Computed values

## amorphous In-Ga-Zn-O (In:Ga:Zn = 1:4:1), O atom (bonded to 3 Ga; 3.44 Å from the defect) at an O vacancy holding one H (charge -1; as H on metal; the missing O was bonded to 3 Ga; nearest metals Ga at 1.8 Å, Ga at 2.2 Å, Ga at 2.4 Å, Ga at 2.8 Å and Zn at 3.2 Å)
HSE06 on r²SCAN geometries results
remark: such values missed their lab check; a learned potential made the glass; it may ionize in a larger cell; metals trap two of the electrons, and in HSE06 such forms are almost never as stable as charge +1
quadrupole coupling C_Q of ¹⁷O: 4.92 MHz

## amorphous In-Ga-Zn-O (In:Ga:Zn = 3:1:2), O atom (bonded to 1 In and 3 Zn; 3.01 Å from the defect) at an O vacancy holding one H (charge +1; as H on metal; the missing O was bonded to 3 In; nearest metals In at 2.0 Å, In at 2.3 Å, In at 2.5 Å, Zn at 3.6 Å and In at 3.7 Å)
HSE06 on r²SCAN geometries results
remark: such values missed their lab check; a learned potential made the glass; the sign means little, as η is near 1
quadrupole coupling C_Q of ¹⁷O: -1.83 MHz